DFT results

We ran DFT-HSE06 on HfTi2GeO8 (Cmmm) and found that its computed smallest direct gap is 3.454 eV.
We ran DFT-PBEsol on RbSr2Ca3 (P4/mmm) (on the lattice of BaSr2Ca3) (remark: doubtful) and found that its Drude plasma energy (mean over directions) is 2.440 eV, its Drude plasma energy (in the basal plane) is 2.541 eV and its resistivity times mean free path, ρλ (in the basal plane) is 29.18 10⁻¹⁶ Ω m².
We ran r2SCAN0 on CdSiTeO6 (P312) and found that its computed smallest direct gap is 6.361 eV.
We ran PBE0 on Cu2InAlSe4 (I-42m) and found that its computed smallest direct gap is 1.864 eV.